Calculated properties

compound & space group & case & theory & remark & result \\
\hline
Np-Ni-Pt compound NpNi₄Pt & F-43m & - & r²SCAN & the magnetic order is undecided & largest atom-resolved magnetic moment 3.09 μB; μ0M 0.19 T; magnitude of the spin polarization at the Fermi level 85 %; min(E_non-FM) − EFM 4 meV per magnetic atom \\
Ca-Mg-Pd compound CaMgPd & Pnma & - & phonons alone in r²SCAN, at 300 K & - & electron MFP at room temperature from r²SCAN 17.5 nm \\
ZrSBr & Pmmn & (001) surface & r²SCAN+rVV10 & - & vacuum work function 5.01 eV \\
CaZn2Sb2 & P-3m1 & - & vdW-DF-cx & - & volumetric mass density 5.52 g/cm^3; energy above the convex hull of competing phases -11 meV atom⁻¹; total density of states (TDOS) at EF 0.03 per eV per atom \\
Pd₃Bi₂S₂ (palladium bismuth sulfide) & I2₁3 & - & r²SCAN+rVV10 & - & volumetric mass density 9.20 g/cm^3; energy above the convex hull of competing phases 1 meV atom⁻¹; cohesive energy 3.91 eV atom⁻¹; total density of states (TDOS) at EF 0.21 per eV per atom \\
CaO₆TeZr & P312 & - & r²SCAN & - & compression modulus 103 GPa \\
Cu₃I₂S & Imm2 & - & r²SCAN & - & formation energy from the elements -0.23 eV atom⁻¹ \\
Rb2SrSnTe4 & I-42m & - & r²SCAN & - & magnetic moment per atom 0.00 Bohr magnetons per atom \\
tetragonal BaO2 & I4/mmm & - & HSE06 & - & theoretical Eg 3.84 eV \\
CsBr₃ (cesium bromide) & Pnma & - & G0W0@r²SCAN & - & onset energy of fast electron-initiated impact ionization (G0W0) 10.21 eV; theoretical Eg (G0W0, as used in the ionization rates) 4.68 eV; G0W0 onset of fast hole-initiated impact ionisation 12.8 eV; G0W0 quasiparticle lifetime of electrons 15 eV above the conduction band minimum 1.90 fs \\
MnFeGa2 & P4/mmm & - & r²SCAN & - & volumetric mass density 7.74 g/cm^3; energy above the convex hull of competing phases -2 meV atom⁻¹; cohesive energy 3.58 eV atom⁻¹; total density of states (TDOS) at EF 0.44 per eV per atom \\
LiNiVO4 & Imma & - & Boltzmann equation in r²SCAN+U & - & proportion of κ_lat due to intermode phonon tunnelling at room temperature (Boltzmann transport, r²SCAN+U) 5.49 %; r2SCAN+U average phonon linewidth-to-frequency ratio at room temperature 2.5 % \\
Ba3Fe3TaSi2O14 & P321 & - & r²SCAN & without scattering by spins & κL along a at room temperature (BTE, r2SCAN) 1.72 W m⁻¹ K⁻¹; κph(300 K) parallel to b from the Peierls–Boltzmann equation at the r²SCAN level 1.72 W m⁻¹ K⁻¹; κph ∥ c (300 K, BTE, r2SCAN) 2.77 W m⁻¹ K⁻¹; lattice contribution to the thermal conductivity at room temperature (directional average, single isotope per element, r2SCAN + BTE) 2.08 W m⁻¹ K⁻¹; LTC in the direction of easiest heat flow at room temperature from the phonon Boltzmann equation at the r2SCAN level 2.77 W m⁻¹ K⁻¹ \\
B20 MnSi & P2₁3 & - & r²SCAN, for the best-conducting or the mean polarisation & above a zero of ε1 at 0.35 eV that is too damped to count & lowest plasmon energy ħω_p (highest-conductivity or averaged polarization) 21.33 eV \\
C₂Cl₉Gd₅ & P2₁/c & - & HSE06 & - & theoretical Eg 1.31 eV \\
InAlS3 & P61 & - & r²SCAN+rVV10 with independent particles and HSE06's gap, at long wavelengths & - & zero-frequency birefringence at the independent-particle level 0.005; static refractive index in the independent-particle approximation 2.29 \\